Simulation summary

At the DFT-PBEsol level, InGaAlN3 in Cc, #9 (under biaxial strain of -1.2% in the (100) plane) shows a longest N bond length in the first coordination shell of 2.159 angstrom and a lattice strain perpendicular to the (100) planes of 0.937 %. At the DFT-PBEsol level, Mg3Al2N4 in C2/c, #15 (under biaxial strain of -2.25% in the (010) plane) shows a longest N bond length in the first coordination shell of 2.320 angstrom and a lattice strain perpendicular to the (010) planes of 2.188 %. At the DFT-PBEsol level, ordered Ge1.5Si1.5N4 in C2, #5 (under biaxial strain of -0.8% in the (001) plane) shows a longest N bond length in the first coordination shell of 1.862 angstrom and a lattice strain perpendicular to the (001) planes of 0.476 %. At the DFT-PBE level, Al2InN3 in Cmc2_1, #36 (under biaxial strain of -1.5% in the (001) plane) shows a longest N bond length in the first coordination shell of 1.914 angstrom and a lattice strain perpendicular to the (001) planes of 0.870 %. According to DFT-PBE, HfTiN in Cmmm, #65 (under biaxial strain of -1% in the (010) plane) has a longest N bond length in the first coordination shell of 2.223 angstrom and a lattice strain perpendicular to the (010) planes of 0.545 %. At the DFT-PBEsol level, ordered In0.75Ga0.25N in Pm, #6 (under biaxial strain of +2% in the (010) plane) shows a longest N bond length in the first coordination shell of 2.208 angstrom and a lattice strain perpendicular to the (010) planes of -1.564 %. According to DFT-r2SCAN, ordered Ge0.5Si2.5N4 in Pm, #6 (+1% [010] uniaxial strain) has a longest N bond length in the first coordination shell of 1.831 angstrom and an average transverse strain of -0.189 %. At the DFT-PBEsol level, Ga6N5P in Cm, #8 (under biaxial strain of +3% in the (001) plane) shows a longest N bond length in the first coordination shell of 2.064 angstrom and a lattice strain perpendicular to the (001) planes of -2.234 %. According to DFT-r2SCAN, Ta2NbCN2 in Pm, #6 (+1.5% [010] uniaxial strain) has a longest N bond length in the first coordination shell of 2.212 angstrom and an average transverse strain of -0.269 %. At the DFT-r2SCAN level, ordered Hf0.5Zr0.5MoN2 in Pmm2, #25 (under biaxial strain of +1% in the (001) plane) shows a longest N bond length in the first coordination shell of 2.264 angstrom and a lattice strain perpendicular to the (001) planes of -0.634 %. According to DFT-PBEsol, SnGe5N8 in Pm (+1.2% biaxial strain in the (001) plane) has a longest N bond length in the first coordination shell of 2.029 angstrom and a lattice strain perpendicular to the (001) planes of -0.913 %. According to DFT-PBEsol, Hf3Zr3Al2N2 in Amm2 has a longest N bond length in the first coordination shell of 2.289 angstrom.